Calculated properties

GGA-PBEsol run on Ti6Si2C [P-62m] finished: smallest principal value of the phonon-limited resistivity tensor at 300 K = 8.30 μΩ-cm, resistivity anisotropy ρ_max/ρ_min = 6.46, electron-phonon resistivity at 77 K in the Ziman approximation = 1.32 μΩ-cm, phonon-limited TCR at 300 K = 0.426 % per K, τ_Drude(300 K) = 29.7 fs, Drude plasma frequency ωp from PBEsol = 2.94 eV
r²SCAN run on SmNiZn2 [Cmcm] finished: smallest principal value of the phonon-limited resistivity tensor at 300 K = 21.58 μΩ-cm
r²SCAN run on HfNbBi2 [P2_1/m] finished: smallest principal value of the phonon-limited resistivity tensor at 300 K = 11.64 μΩ-cm
r²SCAN run on Ca2GaON [P4/nmm], spin-orbit: if heavy finished: smallest principal value of the phonon-limited resistivity tensor at 300 K = 12.62 μΩ-cm, resistivity anisotropy ρ_max/ρ_min = 286.70, electrical resistivity due to phonon scattering at 77 K in the Ziman approximation, using r2SCAN with any correction for spin-orbit interaction = 2.96 μΩ-cm, temperature coefficient of the phonon-limited resistivity at 300 K (r2SCAN, with any spin-orbit correction) = 0.378 % per K, r2SCAN Drude scattering time τ of electrons at 300 K, including any SOC correction = 23.5 fs, bare plasma frequency from the r2SCAN functional, after any correction for spin-orbit effects = 3.32 eV
r²SCAN run on A7 phosphorus [R-3m] finished: smallest principal value of the phonon-limited resistivity tensor at 300 K = 37.75 μΩ-cm
r²SCAN run on Ni2InGa [P-6m2], spin-orbit: if heavy finished: smallest principal value of the phonon-limited resistivity tensor at 300 K = 3.68 μΩ-cm, resistivity anisotropy ρ_max/ρ_min = 7.85, electrical resistivity due to phonon scattering at 77 K in the Ziman approximation, using r2SCAN with any correction for spin-orbit interaction = 1.31 μΩ-cm, temperature coefficient of the phonon-limited resistivity at 300 K (r2SCAN, with any spin-orbit correction) = 0.364 % per K, r2SCAN Drude scattering time τ of electrons at 300 K, including any SOC correction = 23.2 fs, bare plasma frequency from the r2SCAN functional, after any correction for spin-orbit effects = 4.89 eV
GGA-PBEsol run on ScHfCu4 [P4/mmm] finished: smallest principal value of the phonon-limited resistivity tensor at 300 K = 20.92 μΩ-cm, resistivity anisotropy ρ_max/ρ_min = 3.15, electron-phonon resistivity at 77 K in the Ziman approximation = 4.69 μΩ-cm, phonon-limited TCR at 300 K = 0.356 % per K, τ_Drude(300 K) = 13.0 fs, Drude plasma frequency ωp from PBEsol = 3.73 eV
GGA-PBEsol run on Ru4RhPdAg6Zn3Ge2Si [P4mm] finished: smallest principal value of the phonon-limited resistivity tensor at 300 K = 6.75 μΩ-cm, resistivity anisotropy ρ_max/ρ_min = 10.21, electron-phonon resistivity at 77 K in the Ziman approximation = 1.62 μΩ-cm, phonon-limited TCR at 300 K = 0.359 % per K, τ_Drude(300 K) = 18.4 fs, Drude plasma frequency ωp from PBEsol = 5.24 eV